First-principles data

NiAl [Pm-3m], Fe migration by the vacancy mechanism, on Ni's site, paired with a vacancy of Ni by RPBE on r2SCAN geometries (remark: not checked against measurements) => solute-vacancy binding energy (positive if they attract) 0.03 eV
Ta2C [P-3m1], Cu migration by the vacancy mechanism, on Ta's site, paired with a vacancy of Ta by optB86b-vdW on r2SCAN geometries (remark: not checked against measurements) => solute-vacancy binding energy (positive if they attract) 0.85 eV
W2C [P-31m], Ni migration by the vacancy mechanism, on W's site, paired with a vacancy of W by optB86b-vdW on r2SCAN geometries (remark: not checked against measurements) => solute-vacancy binding energy (positive if they attract) 0.21 eV
MoSi2 [I4/mmm], Ru migration by the vacancy mechanism, on Mo's site, paired with a vacancy of Mo by RPBE on r2SCAN geometries (remark: not checked against measurements; may not be converged with the cell's size) => solute-vacancy binding energy (positive if they attract) 0.22 eV
TiC [Fm-3m], Si migration by the vacancy mechanism, on Ti's site, paired with a vacancy of Ti by RPBE on r2SCAN geometries (remark: not checked against measurements) => solute-vacancy binding energy (positive if they attract) 0.83 eV
RuAl [Pm-3m], Mn migration by the vacancy mechanism, on Ru's site, paired with a vacancy of Ru by r2SCAN (remark: not checked against measurements) => solute-vacancy binding energy (positive if they attract) 0.08 eV
scandium trialuminide (Al3Sc) [Pm-3m], Mn diffusion by exchange with a vacancy, on Al's site, paired with a vacancy of Al by r2SCAN (remark: not checked against measurements) => solute-vacancy binding energy (positive if they attract) -0.05 eV
tantalum disilicide (TaSi2) [P6222], Au diffusion by exchange with a vacancy, on Ta's site, paired with a vacancy of Ta by PBEsol on r2SCAN geometries (remark: not checked against measurements) => solute-vacancy binding energy (positive if they attract) 0.20 eV